Simulation summary

r2SCAN-L run on In5As3PSb (P1) (remark: doubtful: it includes the strain energy of another functional's geometry) finished: energy of mixing from In5As4Sb and In5P4Sb in the I-4 structure = 0.804 meV/atom